DFT-r2SCAN gives a neutral H monovacancy (V(H)) (site 1 of 2) in BrCs5H4 (C2/m, monoclinic) (simulation box of 30 atoms) an avg. 1NN radial relaxation around the defect (+ outward, − inward) of 0.161 Å and a displacement d_max of the most displaced host atom of 0.243 Å. DFT-r2SCAN predicts that neutral Co on the Ni site (Co(Ni)) in CoCuNiS4 (Imma, orthorhombic) (simulation box of 28 atoms) has an avg. 1NN radial relaxation around the defect (+ outward, − inward) of -0.019 Å and a displacement d_max of the most displaced host atom of 0.021 Å. DFT-r2SCAN gives a neutral Sn monovacancy (V(Sn)) in Au3In4Sn2 (P-3m1, trigonal) (simulation box of 36 atoms) an avg. 1NN radial relaxation around the defect (+ outward, − inward) of 0.093 Å and a displacement d_max of the most displaced host atom of 0.205 Å. DFT-r2SCAN gives a neutral Ge vacancy (next to 7 Ge, 2 Si, 2 Ti and 3 W) in WTiSiGe3 (C2) (36-atom cell) an avg. 1NN radial relaxation around the defect (+ outward, − inward) of -0.062 Å and a displacement d_max of the most displaced host atom of 0.239 Å. DFT-r2SCAN predicts that neutral Sc on the Ru site (Sc(Ru)) in Ge2Ru3Sc3Si (P-62m, hexagonal) (simulation box of 27 atoms) has an avg. 1NN radial relaxation around the defect (+ outward, − inward) of 0.051 Å and a displacement d_max of the most displaced host atom of 0.136 Å. DFT-HSE06 gives a neutral Bi monovacancy (V(Bi)) in Bi2BrS4Sc (C2/m, monoclinic) (simulation box of 48 atoms) an avg. 1NN radial relaxation around the defect (+ outward, − inward) of -0.180 Å and a displacement d_max of the most displaced host atom of 1.282 Å. DFT-HSE06 predicts that a neutral Se monovacancy (V(Se)) in CdMgSeTe (Cc, monoclinic) (simulation box of 32 atoms) has an avg. 1NN radial relaxation around the defect (+ outward, − inward) of -0.177 Å and a displacement d_max of the most displaced host atom of 0.777 Å. DFT-r2SCAN gives neutral Al on the Pt site (Al(Pt)) in Al4CoPt2 (R-3m, rhombohedral) (simulation box of 28 atoms) an avg. 1NN radial relaxation around the defect (+ outward, − inward) of 0.029 Å and a displacement d_max of the most displaced host atom of 0.166 Å. DFT-r2SCAN predicts that a neutral Zn vacancy (site 1 of 5) in CdZn5S5Te (P3m1) (36-atom cell) has an avg. 1NN radial relaxation around the defect (+ outward, − inward) of 0.045 Å and a displacement d_max of the most displaced host atom of 0.234 Å. DFT-r2SCAN predicts that a neutral P vacancy in Sc2PAs (P63/mmc) (32-atom cell) has an avg. 1NN radial relaxation around the defect (+ outward, − inward) of 0.054 Å and a displacement d_max of the most displaced host atom of 0.054 Å. DFT-r2SCAN predicts that a neutral Ca monovacancy (V(Ca)) in Ca2GaPt4Sn3 (P-4m2, tetragonal) (simulation box of 30 atoms) has an avg. 1NN radial relaxation around the defect (+ outward, − inward) of -0.008 Å and a displacement d_max of the most displaced host atom of 0.166 Å. DFT-r2SCAN gives neutral P on the Cu site (P(Cu)) in Cu4La3O2P4 (I4/mmm, tetragonal) (simulation box of 26 atoms) an avg. 1NN radial relaxation around the defect (+ outward, − inward) of -0.021 Å and a displacement d_max of the most displaced host atom of 0.261 Å. r2SCAN+rVV10 gives a neutral Pt monovacancy (V(Pt)) (next to 6 Se) in Pt3Se4 (R-3m, rhombohedral) (simulation box of 28 atoms) an avg. 1NN radial relaxation around the defect (+ outward, − inward) of -0.084 Å and a displacement d_max of the most displaced host atom of 0.581 Å. DFT-r2SCAN predicts that a neutral Pd vacancy in Hf3Pd4Ge2Si2 (C2/m) (33-atom cell) has an avg. 1NN radial relaxation around the defect (+ outward, − inward) of -0.088 Å and a displacement d_max of the most displaced host atom of 0.216 Å. DFT-r2SCAN gives a neutral Zn-on-Ru antisite in Hf2RuZn (P4/mmm) (32-atom cell) an avg. 1NN radial relaxation around the defect (+ outward, − inward) of 0.018 Å and a displacement d_max of the most displaced host atom of 0.018 Å. DFT-r2SCAN predicts that neutral In on the Ga site (In(Ga)) (site 1 of 3) in Al3As7Ga3In (R3m, rhombohedral) (simulation box of 42 atoms) has an avg. 1NN radial relaxation around the defect (+ outward, − inward) of 0.136 Å and a displacement d_max of the most displaced host atom of 0.148 Å. DFT-r2SCAN predicts that a neutral Ag monovacancy (V(Ag)) in AgIn4Mg5 (P4/mmm, tetragonal) (simulation box of 40 atoms) has an avg. 1NN radial relaxation around the defect (+ outward, − inward) of -0.069 Å and a displacement d_max of the most displaced host atom of 0.082 Å. r2SCAN+D3(BJ) gives a neutral Re monovacancy (V(Re)) in ReSe4Zr (P-1, triclinic) (simulation box of 36 atoms) an avg. 1NN radial relaxation around the defect (+ outward, − inward) of 0.091 Å and a displacement d_max of the most displaced host atom of 0.334 Å. DFT-r2SCAN predicts that neutral Cu on the Mn site (Cu(Mn)) in CuMn2Rh9 (P4/mmm, tetragonal) (simulation box of 48 atoms) has an avg. 1NN radial relaxation around the defect (+ outward, − inward) of -0.013 Å and a displacement d_max of the most displaced host atom of 0.018 Å. DFT-r2SCAN gives a neutral Al monovacancy (V(Al)) (site 1 of 2) in Al2HgPo4 (I-4, tetragonal) (simulation box of 35 atoms) an avg. 1NN radial relaxation around the defect (+ outward, − inward) of -0.329 Å and a displacement d_max of the most displaced host atom of 0.354 Å. DFT-r2SCAN predicts that a neutral Ba monovacancy (V(Ba)) (site 1 of 2) in Ba3Hf2O9Zr (P-3m1, trigonal) (simulation box of 45 atoms) has an avg. 1NN radial relaxation around the defect (+ outward, − inward) of 0.114 Å and a displacement d_max of the most displaced host atom of 0.126 Å. DFT-r2SCAN gives a neutral Ag monovacancy (V(Ag)) (next to 12 Ag) in Ag5Au3In4 (P3m1, trigonal) (simulation box of 48 atoms) an avg. 1NN radial relaxation around the defect (+ outward, − inward) of -0.050 Å and a displacement d_max of the most displaced host atom of 0.128 Å. DFT-r2SCAN gives a neutral Cu monovacancy (V(Cu)) in infinite-layer BaCuO2 (simulation box of 32 atoms) an avg. 1NN radial relaxation around the defect (+ outward, − inward) of 0.197 Å and a displacement d_max of the most displaced host atom of 0.197 Å. DFT-r2SCAN gives neutral Mo on the Al site (Mo(Al)) (next to 7 Al, 3 Cu and 2 Mo) in Al8CuMoTa (Cm, monoclinic) (simulation box of 33 atoms) an avg. 1NN radial relaxation around the defect (+ outward, − inward) of -0.020 Å and a displacement d_max of the most displaced host atom of 0.121 Å.